Simulation summary

Ba2SnTe5 (space group Cm) by DFT-HSE06 → calculated band-gap energy 0.0 eV